First-principles data

According to HSE06, Ag substituting for Mg in MgZnSiO4 (space group Pmc21) (1 in 4) (remark: doubtful: it includes the strain energy of another functional's geometry) has a substitution energy of 7.12 eV.
According to PBEsol, Ni₄Pd₃Fe₄Mn₃ (space group P4mm) has an a-axis length of 2.649 Å and a cell length c of 24.48 Å.
According to LDA, a (100)-oriented surface of orthorhombic NiYO₃ perovskite (5.5 Å film) has a maximum spin magnetic moment on a single atom of 0.690 μB.
According to OFR2, Zr3Ti3Sn2Pb (space group P-62m) has an average DOS within approximately ±0.4 eV of the Fermi level of 0.751 states/eV per atom.
At the PBEsol+DMFT level, Al₂CuCoIr₂Ti₂ (space group P4̄m2) shows a maximum long-time d-shell magnetic moment in the paramagnetic phase of 0.770 μB and a maximum equal-time d-shell moment of 1.560 μB.
According to PBEsol, ScRuCo2C (space group P4/mmm) has an average DOS within approximately ±0.4 eV of the Fermi level of 0.554 states/eV per atom, a spin polarization near the Fermi level of -24.13 %, a Voigt–Reuss–Hill shear modulus of 125.9 GPa, an aggregate Young's modulus Y (VRH) of 321.2 GPa, an elastic stiffness constant C11 of 420.2 GPa and an elastic stiffness constant C12 of 145.0 GPa.
According to r2SCAN, MoCsTeO₆ (space group P312) has an average DOS within approximately ±0.2 eV of the Fermi level of 0.196 states/eV per atom.
According to HSE06, a (100)-oriented surface of Al₃Ga₂As₃Sb₂ (space group I4̄m2) (8.3 Å film) has a VBM depth below vacuum of 5.23 eV.
According to HSE12s, the (311) surface of BaBi3 (space group Pm-3m) (6.1 Å film) has a theoretical band-gap energy of 0.00 eV.
At the BEEF-vdW level, Ti incorporated on the Zr sublattice in ZrHf₄C₄N (space group R3m) (1 in 4) shows an average DOS within approximately ±0.4 eV of the Fermi level of 0.163 states/eV per atom.
According to PBEsol+SOC, TbCu4In (space group F-43m) has an average DOS within approximately ±0.4 eV of the Fermi level of 1.138 states/eV per atom, a maximum spin magnetic moment on a single atom of 5.686 μB and a magnitude of the largest atomic orbital magnetic moment of 1.870 μB.
At the mBEEF level, the (10-10) surface of RhPdAs (space group P-62m) (11.1 Å film) shows a WF of 4.71 eV.
At the HSE06 level, a (100)-oriented surface of Cs₂N₃Br (space group P4/mbm) (9.4 Å film) shows a mean nearest-neighbor separation of 2.260 Å, a slab thickness between the outermost nuclei of 7.844 Å and a shortest interatomic distance d_min of 1.163 Å.
According to MS1, GaAl₃Zn₂Se₄S₄ (space group P222) has a theoretical band-gap energy of 2.37 eV.
According to PBEsol, Zr4Pd4In2BiSb (space group I-4) has a heat of formation of -0.70 eV/atom.
At the PBEsol level, Ru₆V₅Mg (space group Immm) shows an average DOS within approximately ±0.4 eV of the Fermi level of 1.108 states/eV per atom, a Voigt–Reuss–Hill shear modulus of 108.2 GPa, an aggregate Young's modulus Y (VRH) of 284.0 GPa, a Poisson's ratio (Voigt–Reuss–Hill average) of 0.312, a polycrystalline P-wave velocity of 6.548 km s⁻¹ and a polycrystalline shear wave velocity of 3.419 km s⁻¹.
According to HSE06, Ta₂Y₂C₃ (space group C2/m) has a theoretical band-gap energy of 0.00 eV.
According to r2SCAN, the (11-20) surface of Ta2AlC MAX phase (space group P63/mmc) (4.6 Å film) has a surface formation energy of 2.84 J/m2.
At the r2SCAN level, Pt₂TiCu₈ (space group Cm) shows a mean atomic volume of 12.7 Å³ per atom.
According to DD-RSH-CAM, Hf3ZrS7Se (space group P3m1) has a theoretical largest eigenvalue gap in the neighborhood of the Fermi level of 1.357 eV and a theoretical HOMO-LUMO energy gap ΔE_HL of 1.357 eV.
According to HISS, Ti₃Hf₅C₂N₄ (space group P1) (remark: doubtful: it includes the strain energy of another functional's geometry) has a ΔH_mix relative to Hf₄CN₂ (P1) and Ti₄CN₂ (P1) of 47.56 meV per atom.
At the r2SCAN level, the (100) surface of BaMgAu2Ga (space group I-4m2) (4.4 Å film) shows a WF of 2.61 eV.
At the PBEsol level, a (110)-oriented surface of PtIr₂Ti₃ (space group P4/mmm) (8.1 Å film) shows an average DOS within approximately ±0.2 eV of the Fermi level of 1.087 states/eV per atom.
At the MS0 level, Hg incorporated on the Al sublattice in B2 AlFe (25% Hg) (remark: doubtful: the cells may be in different spin or electronic states, so their differences needn't come from the stated change) shows an average DOS within approximately ±0.4 eV of the Fermi level of 0.983 states/eV per atom and a spin polarization near the Fermi level of -70.63 %.
At the LDA level, Sn substituting for V in Ca3VN3 (space group Cmcm) (1 in 4) shows a M_tot per cell of 0.919 μB and a maximum spin magnetic moment on a single atom of 0.110 μB.
According to GW (G₀W₀@r2SCAN), Al₂GaB₂N₅ (space group Imm2) has a theoretical band-gap energy of 3.93 eV.
At the PBEsol level, a (010)-oriented film of NbTa₂AsP₂ (about 15 Å thick ({10-10} on the underlying hexagonal axes), with Mo for the outermost Ta) shows a WF of 4.48 eV.
According to r2SCAN, neutral antisite C on the I sublattice in Ba₂CN₂I₂ (space group C2/m) (28-atom cell, from the pure elements) has an E_form of 7.30 eV.
At the HSE06 level, a (100)-oriented surface of Al₂Ga₃N₂P₃ (space group I4̄m2) (5.4 Å film) shows a CBM depth below vacuum of 4.60 eV.
According to PBEsol, a (010) film of Sr2Zn3O5 (about 8 Å thick (on the ordered crystal's own axes), with Mg for the outermost Zn) has a CBM depth below vacuum of 2.47 eV.
At the HSE06 level, PtNaKAs₂ (space group Cmcm) shows a heat of formation of -0.61 eV/atom.
At the rVV10 level, Nb incorporated on the In sublattice in Bi2Te3-type In₂Te₃ (space group R3̄m) (1 in 14) shows an average DOS within approximately ±0.4 eV of the Fermi level of 0.404 states/eV per atom.